formula & space group & system & theory & remark & result & expt. \\
\hline
Sc2InAlO6 & R3 & Ti substituting for Al, 1 in 4 & PET-OMat-S (machine-learned potential) & - & ΔE$_{sub}$ -0.20 eV & - \\
rocksalt cadmium(II) selenide & - & (110) surface plane, 8.0 Å thick film & DFT-r2SCAN & - & calculated minimum direct band gap 0.443 eV & bulk CdSe (hexagonal, P63mc): band gap = 1.75 eV (293 K) \\
GeSi$_2$C$_2$Sn & #119 & Bi atom occupying a Sn lattice site (BiSn), 1 out of 5 & MACE-MPA-0 (machine-learned potential) & doubtful: it relaxed to a cell whose proportions differ from the given one's by over 8% & ΔE$_{sub}$ 1.61 eV & - \\
GeSi$_2$N$_4$ & #11 & - & HSEsol & - & calculated widest DOS gap near the Fermi level E$_F$ 5.396 eV; calculated ε(lowest unoccupied) − ε(highest occupied) 5.396 eV & - \\